Calculations on polar ZrO2 (Pca2_1, No. 29) with 12.5% La occupancy of the cation positions, the dopants grouped on adjoining sites and 3.12% of the O positions left empty to compensate (no applied stress, Zr28La4O62 model cell, single-domain crystal, axis convention: 1 the longest axis, 3 parallel to P on the fluorite-referenced branch) with r2SCAN+rVV10 (remark: not checked against measurements; the polar phase is strongly distorted) yield an elastic tensor component C11 of 286 GPa, an elastic tensor component C22 of 359 GPa, an elastic tensor component C33 of 362 GPa, an elastic tensor component C23 of 139 GPa, an elastic tensor component C13 of 96 GPa and an elastic tensor component C12 of 131 GPa. With rev-vdW-DF2, we obtain for CH3N(CH3)CH2C(ads) → CH3N(CH3)CHC(ads) + H(ads) on NiAl(110) with mixed Al/Ni termination (remark: this method missed its lab check) an activation barrier relative to the adsorbed reactant of 0.76 eV. Calculations on VRh3 [Pm-3m] (averaged over orientations, single crystal with fully diffuse surfaces) with r2SCAN with spin–orbit coupling + a Boltzmann size-effect model (remark: not checked against measurements; its bulk resistivity comes from a calculation that missed its lab check) yield a ρ_film (5 nm, 295 K) of 19.6 μΩ cm, a ρ_film (10 nm, 295 K) of 15.2 μΩ cm, a ρ_film (20 nm, 295 K) of 12.8 μΩ cm and a ρ_film (50 nm, 295 K) of 11.4 μΩ cm. Calculations on an extra Sb atom in hydrogenated amorphous silicon nitride (SiN:H) with 20% H (charge 0, mean over cells) with HSE06 on r2SCAN geometries (remark: not checked against measurements; the glass is a bond-switching model; a lower path may be missing) yield a ΔE‡ for 10 Å migration from the lowest-energy site of 3.94 eV. With r2SCAN+rVV10, we obtain for the etch step (*Si)GeCl3 + *Si-Cl → *Si-*Si + GeCl4(g), where the two that stay were already bonded before the step (GeCl4 leaving, with a neighbour's Cl; once the site has reacted with 2 Cl2; Ge in place of the reacting Si atom) on (2×1)-reconstructed Si(100) carrying one Cl on every dimer atom (lateral cell area of 1.18 nm²) (remark: this method missed its lab check on barriers; includes the strain of a crowded layer) an ETS − E_intermediate of 0.39 eV, a reverse activation energy from an intermediate of 0.44 eV and an overall activation barrier including product desorption (maximum energy increase from any state to a subsequent one) of 0.39 eV. Calculations on the reaction InCl2* + F* + SiCl4(g) → InCl3* + SiFCl3(g) at a top In atom (originally bonded to 3 O and 3 F) on fluorinated bixbyite In2O3(111), with 3.4 F per nm² (1.78 nm² cell) with HSE06-D3(BJ)//r2SCAN+rVV10 (remark: not checked against measurements; a state may be metastable) yield a ΔE of ligand uptake of -0.92 eV. Calculations on ZB Al0.75Sc0.25N:Hf,C (8.33% of cations replaced by Hf, 8.33% of anions by C) (cell and ions relaxed to zero stress, single Al32Sc12Hf4C4N44 SQS cell) with r2SCAN+rVV10 (remark: the same calculation in HSE06 missed its lab check) yield a calculated bandgap energy (counting any defect levels) of 2.22 eV. Calculations on a polar o-phase (Pca21) ZrO2 (001) film with 6 layers of metal ions and vacuum on both sides (1 × (2 F in place of one O) on each side of the 27 Å² cell, polar c-axis, sides named by the as-cut polarization direction) with r2SCAN+rVV10 (remark: not checked against measurements; the film left that phase as it relaxed, and what it became depends on the search) yield an ECoN in cation layer 1 (numbered from the positive face of the polarization) of 6.1, an ECoN in cation layer 2 (numbered from the positive face of the polarization) of 6.6, an ECoN in cation layer 3 (numbered from the positive face of the polarization) of 6.7, an ECoN in cation layer 4 (numbered from the positive face of the polarization) of 6.7, an ECoN in cation layer 5 (numbered from the positive face of the polarization) of 6.6 and an ECoN in cation layer 6 (numbered from the positive face of the polarization) of 6.1. With transition-state theory on HSE06-D3(BJ)//r2SCAN+rVV10, we obtain for tricarbonyl(cycloheptatriene)molybdenum adsorbed on a full inhibitor layer of trimethoxy(propyl)silane (bound by Si(nPr)(OMe)3 + H* → SiC5H13O2* + CH4O; 2.8 per nm²), less one molecule per cell, on amorphous SiO2 with 4.1 OH per nm² (1.45 nm² cell) (remark: not checked against measurements; one patch of a glass that a learned potential made; the slab has a lower form; with estimated vibrations) an Arrhenius activation energy Ea,des for desorption of the intact molecule, T = 250 °C of 0.89 eV, a base-10 logarithm of the rate constant for desorption of the intact molecule in s⁻¹ at 150 °C of 7.4, a base-10 logarithm of the rate constant for desorption of the intact molecule in s⁻¹ at 250 °C of 9.4 and a base-10 logarithm of the rate constant for desorption of the intact molecule in s⁻¹ at 350 °C of 10.8. With harmonic transition-state theory on optB88-vdW//rev-vdW-DF2, we obtain for the dissociation step *Pt(CH3)3 → *Pt(CH3)2 + *CH3 on the (111) facet of Pt (remark: the same calculation in rev-vdW-DF2 missed its lab check on barriers) a log10 k_fwd (s⁻¹) at 200 °C of 5.6, a log10 k_fwd (s⁻¹) at 300 °C of 6.8, a log10 k_fwd (s⁻¹) at 400 °C of 7.7 and a lg(k_rev/s⁻¹) at 300 °C, site-normalised, unit coverages of 3.7. Calculations on an O atom (bonded to 4 In at 2.17 to 2.37 Å) in amorphous In-Zn-O with In:Zn = 1:2 (defect-free, melt-quenched sample 2) with r2SCAN with semicore states (remark: such values missed their lab check; a learned potential made the glass) yield a C_Q(¹⁷O) of 4.51 MHz. With HSE06-D3(BJ)//r2SCAN+rVV10, we obtain for the reaction Ru(dmbd)(CO)2* + H2 → RuH(CO)2(dmbd·H)* (and then RuC8H12O2 leaves to the gas) on a-HfO2 with 6.7 OH groups per nm² after chemisorption of Ru(DMBD)(CO)3 as Ru(DMBD)(CO)2* with loss of CO (lateral cell area: 1.19 nm²) (remark: not checked against measurements; one patch of a glass that a learned potential made; the precursor's own reaction is doubtful) an energy change from isolated reactants to adsorbed products, surface annealed of -0.53 eV, a ΔE_rxn (separated reactants → separated products, surface annealed) of 0.54 eV and a by-product desorption energy of 1.07 eV. Calculations on atomic O adsorbed on amorphous Al2O3 with 7.2 F per nm² (coverage of 0.90 nm⁻²) with ωB97M-V//r2SCAN+rVV10 (remark: not checked against measurements; one small patch, and a learned potential made the glass; the surface is metastable, as it has a lower form; a bond of the surface opens) yield an E_slab+ads − E_slab − E_ads,free of -2.08 eV and an adsorption energy using one-half the total energy of free O2 as the zero of 0.60 eV. With hybrid DFT (HSE06), we obtain for an In monovacancy adjacent to a P monovacancy in InP (most stable configuration of each charge state) a relaxation volume in charge state -2 with the Fermi level at the valence band maximum of -29.7 Å³, a relaxation volume ΔV_rel of the -2 charge state, Fermi energy at the conduction band edge of -58.1 Å³, a (dE_f/dε_∥)_min over orientations, (001) biaxial strain, tension positive, q = -2, EF = E_VBM of 94 meV/%, a largest (most positive) strain derivative of the formation energy among defect orientations, (001) biaxial tension, charge state -2, Fermi level at the valence band maximum of 170 meV/%, a strain derivative of the defect formation energy for uniaxial stress along [110] (tensile strain positive), charge state -2, EF at the VBM, minimum over defect orientations of 42 meV/% and a max. dE_f/dε over orientations (uniaxial stress ∥ [110], tensile ε > 0, q = -2, EF = E_VBM) of 127 meV/%. Calculations on Sn-doped GaN (P63mc, 2.08% of Ga sites substituted, 9.2×10²⁰ cm⁻³) (neutral dopants in a periodic supercell, undoped r2SCAN lattice parameters, without SOC) with TASK on r2SCAN geometries (remark: not checked against measurements) yield a doped-to-undoped band velocity ratio at the Fermi surface, corrected for supercell band folding of 0.92, a Bloch character of the unfolded band at the Fermi energy of 74 %, a proportion of the band's wavefunction weight on Sn sites at E = EF of 9.0 % and a contribution of the replaced host atom to the band at the Fermi surface before doping of 0.8 %. Calculations on a surface Co atom (bonded to 7 Si, and to C of the adsorbate; 0.4 Å below the adsorbate-free surface's top heavy atom) beside reacted acetic acid (split into C2H3O (on Co and Si) and OH (on Si)) on clean CoSi2(111) surface with Si–Co–Si trilayer termination (surface coverage 0.91 nm⁻²) with r2SCAN ΔSCF on r2SCAN+rVV10 geometries (remark: its lab check passed, but had no case like this; its calibration, in a metal, may not carry over; other products may be lower) yield a Co 2p3/2 core-level binding energy (CLBE, Fermi-level reference, aligned to one measured peak) of 778.94 eV. Calculations on dissociative electron attachment to gas-phase SiCl2(SH) producing SiCl2⁻ and SH with CCSD(T)//ωB97X-D3(BJ) (remark: not checked against measurements) yield a thermodynamic threshold (T = 0 K) of 0.80 eV. Calculations on gaseous MgBr (name: magnesium monobromide) with CCSD(T)//ωB97X-D3(BJ) (remark: not checked against measurements) yield a vertical ionization potential of 7.66 eV, an adiabatic IE of 7.61 eV, a VEA of 1.54 eV, an adiabatic electron affinity (EA_a) of 1.68 eV and a vertical detachment energy of the anion of 1.80 eV. Calculations on an isolated pair of neutral Cs and Lu atoms (lowest electronic state found, classical scattering by the repulsive part of the potential, Cs striking Lu at rest, by laboratory energy) with scalar-relativistic r2SCAN (remark: not checked against measurements) yield a nuclear stopping power per unit atomic number density at 176 eV of 513 eV Å², a nuclear stopping power per unit atomic number density at 528 eV of 963 eV Å², a nuclear stopping power per unit atomic number density at 1760 eV of 1800 eV Å² and a nuclear stopping power per unit atomic number density at 5279 eV of 3050 eV Å². Calculations on gaseous SiClBr (name: bromochlorosilylene) with B2GP-PLYP-D3(BJ)//ωB97X-D3(BJ) (remark: not checked against measurements) yield a VEA of 1.02 eV, an adiabatic electron affinity (EA_a) of 1.31 eV and a vertical detachment energy of the anion of 1.51 eV. Calculations on substitutional C on the N site adjacent to an interstitial O atom in beta-N4Si3 (charge 0, spin 1/2, on the N site with 3 Si at a mean 1.74 Å, about Cs symmetry, nucleus: N with 3 Si at 1.72 to 1.74 Å, 4.01 Å from the atom with the most spin, mean of 2 alike) with hybrid DFT (HSE06) yield a ¹⁴N HFC principal value Aii (lowest in magnitude) of 0.24 MHz, a ¹⁴N HFC principal value Aii (second largest in magnitude) of 0.31 MHz, a largest-magnitude principal component of the nitrogen-14 hyperfine interaction of 2.78 MHz and a core-polarization correction to the ¹⁴N Fermi-contact hyperfine coupling of -0.73 MHz. With ωB97M-V//PBE0-D3(BJ), we obtain for the gas-phase reaction Al(dmap)(CH3)2 → Al(CH3NCH2CH(CH3)O)(CH3)2 + CH3 (dmap: 1-dimethylamino-2-propoxide) (remark: not checked against measurements) an enthalpy of reaction at 298 K of 330.7 kJ/mol. With PBE0-D3(BJ), we obtain for the gas-phase reaction Pt(CO)3(PEt3) → Pt(CO)3 + PEt3 (remark: not checked against measurements) a bond dissociation enthalpy at 298 K of 133.3 kJ/mol and an entropy change of the reaction at 298 K and 1 bar of 178 J/(mol K). Calculations on CH3NCH2 adsorbed on Si-terminated TaSi2(10-12) with detailed balance with unit sticking on rev-vdW-DF2 (remark: this method missed its lab check on binding energies) yield a log10 k_des (s⁻¹) at 200 °C of -1.5, a log10 k_des (s⁻¹) at 300 °C of 2.0 and a log10 k_des (s⁻¹) at 400 °C of 4.3. With optB88-vdW//rev-vdW-DF2, we obtain for adsorbed SiCl on Ni–Si-terminated NiSi(010) (lattice constants ordered b < a < c) (remark: the same calculation in rev-vdW-DF2 missed its lab check) a formation energy relative to SiH4(g), HCl(g) and H2(g) of -1.78 eV. With rev-vdW-DF2, we obtain for the reaction WO2F2* → WOF2* + O* on W(110) (remark: this method puts whole depositions too far uphill) a reaction energy E_rxn, non-interacting separate adsorbates of -0.53 eV. Calculations on the calcium–chromium neutral-atom pair in isolation (lowest electronic state found, unrestricted calculation) with scalar-relativistic r2SCAN (remark: spin-contaminated, so the true ground state's may differ) yield a net number of unpaired electrons at 2 Å of 4. With RPBE//r2SCAN+rVV10, we obtain for the removal of one surface atom as GeBr4(g) on HBr/Ge(100) at a coverage of 4.7 HBr per nm², starting from the clean p(2×2) buckled-dimer surface (lateral cell area of 1.28 nm²) (remark: not checked against measurements; a rebuilt layer, which a real surface needn't reach; an upper bound) a removal energy at the easiest site found, with any ligands taken from the surface of 2.19 eV. Calculations on a Ga atom (bonded to 4 O at 1.82 to 1.89 Å) in In-Ga-Zn oxide (amorphous, 4:2:3 metal atomic ratio) (defect-free, melt-quenched sample 4) with DFT (r2SCAN) (remark: such values missed their lab check; a learned potential made the glass) yield a C_Q(⁷¹Ga) of 10.2 MHz and an electric field gradient asymmetry parameter of 0.88. With DFT (r2SCAN), we obtain for wurtzite ZnO with aluminum substituted on 12.5% of cation sites and a compensating cation-vacancy concentration of 6.25% of cation sites (cell and ions relaxed to zero stress, single Zn39Al6O48 SQS cell) (remark: not checked against measurements) a kt² of 8.9 %. With DFT (r2SCAN), we obtain for substitutional N on the S site adjacent to an interstitial H atom in molybdenite (MoS2) [P63/mmc, no. 194] (C_3v-symmetric center with charge 0, 2H host at measured lattice parameters) a N–H bond length at the defect of 1.018 Å and a total magnetic moment (spin contribution) of 0 Bohr magnetons. Calculations on an In atom (bonded to 6 O; 3.53 Å from the defect) at an O vacancy (charge +2; the missing O was bonded to 3 In and 1 Zn; nearest metals In at 2.4 Å, In at 2.5 Å, In at 2.6 Å, Zn at 2.8 Å and In at 3.5 Å) in amorphous In-Ga-Zn oxide (In:Ga:Zn = 3:1:2) with DFT (r2SCAN) (remark: such values missed their lab check, which had only other elements; a learned potential made the glass) yield a ¹¹⁵In nuclear quadrupole coupling constant (C_Q) of 192 MHz and an electric field gradient asymmetry parameter of 0.26.